DFT results

## (100)-oriented Ga2TaScSi2 surface (C2), film thickness 4.5 Å
PBE results
near-Fermi-level density of states (DOS, window half-width ≈ 0.2 eV): 0.770 states/eV per atom

## Ni, slab cut parallel to the (111) plane, ≈10 Å thick, Ni → Fe substitution at the outermost Ni sites
PBEsol results
near-Fermi-level density of states (DOS, window half-width ≈ 0.2 eV): 1.350 states/eV per atom
spin polarization near EF: -60.58 %
maximum local spin moment: 2.378 μB

## (100)-oriented Cu2SrSb2 surface (P4/nmm), film thickness 9.0 Å
r2SCAN results
near-Fermi-level density of states (DOS, window half-width ≈ 0.2 eV): 0.420 states/eV per atom

## (11-20)-oriented LiNbO3-type OsLiO3 surface (R3c), film thickness 5.0 Å
PBEsol results
near-Fermi-level density of states (DOS, window half-width ≈ 0.2 eV): 0.551 states/eV per atom

## (11-20)-oriented AlRhCo surface (P3m1), film thickness 4.0 Å
AM05 results
near-Fermi-level density of states (DOS, window half-width ≈ 0.2 eV): 1.210 states/eV per atom
spin polarization near EF: -51.35 %
maximum local spin moment: 1.643 μB

## Y2BNBr2 (Cm), sheet, 2 layers
PBE+D3(BJ) results
near-Fermi-level density of states (DOS, window half-width ≈ 0.2 eV): 0.340 states/eV per atom

## (010)-oriented Nb2AsP surface (Imm2), film thickness 6.8 Å
PBE results
near-Fermi-level density of states (DOS, window half-width ≈ 0.2 eV): 0.568 states/eV per atom

## ZrTe2 (P-3m1), 2D sheet, 3 ML
LDA (VWN) results
near-Fermi-level density of states (DOS, window half-width ≈ 0.2 eV): 0.335 states/eV per atom

## TiHfSe2Te2 (Pm), 2D sheet, 2 ML
r2SCAN+rVV10 results
near-Fermi-level density of states (DOS, window half-width ≈ 0.2 eV): 0.283 states/eV per atom

## Ni2GeSi, (100) film, about 9 Å thick
PBE results
near-Fermi-level density of states (DOS, window half-width ≈ 0.2 eV): 0.356 states/eV per atom

## (10-11)-oriented Cu3Ni2 surface (R-3m), film thickness 4.3 Å
PBE results
near-Fermi-level density of states (DOS, window half-width ≈ 0.2 eV): 1.114 states/eV per atom

## (010)-oriented NbTiHfN3 surface (Imm2), film thickness 6.5 Å
PBE results
remark: doubtful
near-Fermi-level density of states (DOS, window half-width ≈ 0.2 eV): 0.349 states/eV per atom

## MoNi (P4/nmm), (100) surface, 11.0 Å film
PBE results
near-Fermi-level density of states (DOS, window half-width ≈ 0.2 eV): 0.983 states/eV per atom

## (100)-oriented MoFeAs2 surface (Pmn2_1), film thickness 8.4 Å
PBE results
near-Fermi-level density of states (DOS, window half-width ≈ 0.2 eV): 0.811 states/eV per atom
spin polarization near EF: -32.87 %
maximum local spin moment: 2.269 μB

## B20 MnSi (P213), (001) surface, 4.5 Å film
PBEsol results
near-Fermi-level density of states (DOS, window half-width ≈ 0.2 eV): 0.637 states/eV per atom
spin polarization near EF: -24.89 %
maximum local spin moment: 2.673 μB

## 1T-Nb2CS2 (P-3m1)
optB88-vdW results
near-Fermi-level density of states (DOS, window half-width ≈ 0.2 eV): 0.271 states/eV per atom

## Pt (Fm-3m)
PBE results
near-Fermi-level density of states (DOS, window half-width ≈ 0.2 eV): 1.789 states/eV per atom
average Fermi velocity: 4.238 10⁵ m/s

## MoPBr (R3m), 2D sheet, 2 ML
LDA results
near-Fermi-level density of states (DOS, window half-width ≈ 0.2 eV): 0.539 states/eV per atom

## CuAl3 (P-3m1)
PBE results
near-Fermi-level density of states (DOS, window half-width ≈ 0.2 eV): 0.329 states/eV per atom

## (100)-oriented NiRhAs surface (P4/nmm), film thickness 8.9 Å
PBEsol results
near-Fermi-level density of states (DOS, window half-width ≈ 0.2 eV): 0.542 states/eV per atom

## SiC (P63/mmc), (10-10) surface, 7.4 Å film
PBEsol results
near-Fermi-level density of states (DOS, window half-width ≈ 0.2 eV): 0.410 states/eV per atom

## (100)-oriented Hf2GeSi3 surface (C2), film thickness 8.8 Å
PBEsol results
near-Fermi-level density of states (DOS, window half-width ≈ 0.2 eV): 0.437 states/eV per atom

## rock-salt NbC (Fm-3m), (001) surface, 9.0 Å film
RPBE results
near-Fermi-level density of states (DOS, window half-width ≈ 0.2 eV): 0.389 states/eV per atom

## BaCu (P63/mmc), (10-10) surface, 7.7 Å film
PBE+D3(BJ) results
near-Fermi-level density of states (DOS, window half-width ≈ 0.2 eV): 0.777 states/eV per atom